At the DFT (r2SCAN) level, Ca on Al's site next to a vacancy of N in wurtzite AlN (P63mc) (charge +2) shows an average partial charge from Bader analysis of 2 nitrogen atoms 3.5 Å away from the defect center of -2.40 e and a Bader effective charge of an individual N atom at a distance of 5.0 Å from the defect center of -2.44 e.